DFT results

diamond cubic Si (space group No. 227), Sn_{Si}–Coᵢ, charge +1, spin 1, about C2v symmetry, nucleus: Co with 9 Si at 2.40 to 2.77 Å and 1 Sn at 2.85 Å, part of the defect and with the most spin
functional: r²SCAN on HSE06 geometries
site spin magnetisation (Voronoi-cell integration): 1.643 electrons

a single Mn adatom on Rh(111) under 3% of biaxial compression
functional: PBEsol
remark: not checked against measurements
lowest hopping diffusion barrier: 0.111 eV